Computed values

Ca2ZnCrN4 in Pmn21, (110) surface plane, Zn termination above N, from the bulk band edges
functional: HSE06
EA: 2.04 eV

alpha-aluminum oxide, pair made of Si on the Al site and an O vacancy defect
functional: r2SCAN
remark: Si_Al–v_O(-3) can rearrange into a lower defect; Si_Al–v_O can rearrange into a lower defect
triple acceptor level (-2/-3) above Ev: 6.78 eV

Zr2ON2 in P1, interstitial N
functional: r²SCAN with HSE06 band edges
remark: further charges may be stable
triple donor level (+3/+2) above Ev: 0.52 eV
triple donor level (+3/+2) below Ec: 2.13 eV
double donor level (+2/+1) above Ev: 0.82 eV
double donor level (+2/+1) below Ec: 1.82 eV
donor level (+1/0) above Ev: 1.35 eV
donor level (+1/0) below Ec: 1.30 eV

rhombohedral yttrium oxyfluoride in R-3m, interstitial Ru atom
functional: r²SCAN with HSE06 band edges
transition level (+4/+3) above Ev: 0.32 eV
transition level (+4/+3) below Ec: 6.33 eV
triple donor level (+3/+2) above Ev: 2.02 eV
triple donor level (+3/+2) below Ec: 4.62 eV
double donor level (+2/+1) above Ev: 3.95 eV
double donor level (+2/+1) below Ec: 2.69 eV

Ba2InTaO6 (barium indium tantalate) in Fm-3m, (100) surface plane, InTaO4 termination above O, from the bulk band edges
functional: HSE06
EA: 0.95 eV

NiRhBO5 in Cc, (110) surface, ending in O over B, O and NiO, from the bulk band edges
functional: HSE06
valence band maximum below the vacuum level: 7.95 eV

ScNiSi in Pnma, (001) surface, ending in Sc over Si
functional: r2SCAN
vacuum work function: 3.15 eV

cerussite (lead carbonate) in Pnma, interstitial O, at the defect's most favorable μ limit
functional: r²SCAN with HSE06 band edges
formation energy E_f of the defect with charge +2 for a Fermi level at the top of the valence band: 1.05 eV
formation energy E_f of the defect with charge +1 for a Fermi level at the top of the valence band: 1.94 eV
formation energy E_f of the defect with charge 0 for a Fermi level at the top of the valence band: 2.84 eV
formation energy E_f of the defect with charge -1 for a Fermi level at the top of the valence band: 4.69 eV
formation energy E_f of the defect with charge -2 for a Fermi level at the top of the valence band: 6.26 eV

In3S4 in Fd-3m, (111) surface plane, In termination above 3 S
functional: r2SCAN
vacuum work function: 5.03 eV

Bi4Se3S3 in Pmc21, Se-on-Bi antisite defect, Wyckoff site 2b, x = 0.5, y = 0.21, z = 0.65, growth conditions minimizing the defect formation energy
functional: r²SCAN+rVV10 with HSE06 band edges
formation energy E_f of the defect with charge +1 for a Fermi level at the top of the valence band: -0.13 eV
formation energy E_f of the defect with charge 0 for a Fermi level at the top of the valence band: 1.00 eV
formation energy E_f of the defect with charge -1 for a Fermi level at the top of the valence band: 1.93 eV

AgCu2SbS4 in I-42m
functional: r2SCAN
V/N: 20.8 Å^3/atom

La2NiMnO6 (lanthanum nickel manganite) in P21/c, (010) surface plane, 2 O termination above La2NiMnO2, from the bulk band edges
functional: r²SCAN+U
EA: 4.19 eV

Y2CrS4 in Pca21, (100) surface, ending in S over 2 S, from the bulk band edges
functional: r2SCAN
EA: 4.34 eV

CaCuP in P63/mmc, (0001) surface plane, half a plane of Ca termination above CuP
functional: r2SCAN
direction-averaged surface stress (tensile positive): 0.3 N/m

Ba6Mg23 in Fm-3m, Ba and Mg on each other's sites, charge: 0
functional: r2SCAN
E_f (close antisite pair): 1.38 eV

wurtzite-stannite CZGS, Zn-on-Cu antisite defect, at the defect's most favorable μ limit
functional: r²SCAN with HSE06 band edges
energy of defect formation with the Fermi level at the gap centre: 0.69 eV

hexagonal RbMgF3 in P63/mmc, Li on Mg's site, site 4f at 1/3 2/3 0.65
functional: DD-RSH-CAM
remark: further charges may be stable
acceptor level (0/-1) above Ev: 4.42 eV
acceptor level (0/-1) below Ec: 9.18 eV

CuAu-ordered copper aluminum sulfide, interstitial S
functional: r²SCAN with HSE06 band edges
remark: further charges may be stable
transition level (0/-2) above Ev: 2.05 eV
transition level (0/-2) below Ec: 0.70 eV

ZnIn4P4S in R3m, (11-20) surface plane, ZnIn4P4S termination above ZnIn4P4S, from the bulk band edges
functional: r²SCAN+rVV10
EA: 4.27 eV

SrPt2Al2 in I4/mmm, (101) surface plane, half a plane of Sr termination above Al
functional: r2SCAN
surface energy per unit area: 1.23 J/m2

GaN0.022Sb0.978 in F-43m, chemically disordered alloy
functional: HSE06
computed band gap including spin-orbit coupling: 0.30 eV
computed band-gap bowing: 19.55 eV
Eg bowing b including spin-orbit effects: 19.03 eV

Ag2O3 (disilver trioxide) in Fdd2, Co on the Ag site
functional: r²SCAN with HSE06 band edges
remark: further charges may be stable
N_unpaired (q = +1): 3
N_unpaired (q = 0): 2

GaAlN2 in Pmc21, Mg on the Ga site
functional: r²SCAN with HSE06 band edges
remark: further charges may be stable
N_unpaired (q = 0): 1
N_unpaired (q = -1): 0.00

wurtzite-stannite Cu2MgSiS4, Si-on-Mg antisite defect
functional: r²SCAN with HSE06 band edges
remark: further charges may be stable
zero-phonon line for electron capture in charge state +1: 1.99 eV
Franck–Condon relaxation energy on electron trapping by the +1 charge state: 0.56 eV
average phonon energy ⟨ħω⟩ for electron trapping at a defect of charge +1: 35 meV
lower-bound Huang-Rhys factor for capture of an electron by the defect with charge +1: 16.0
classical activation energy for non-radiative electron capture by a centre of charge +1: 0.90 eV
Eem (radiative e⁻ capture, initial charge +1): 1.43 eV